{"compound": "In4Al2P3Sb2As", "space_group": "R3", "system": "-0.75% biaxial strain in the (10-10) plane", "method": "vdW-DF2", "atomic volume [Å³/atom]": 29.7}
{"compound": "H₄I₄SeTe₃Zr₄", "space_group": "R3m", "method": "SCAN+rVV10", "harmonic average of the effective mass of holes over crystal directions [mₑ]": 0.664}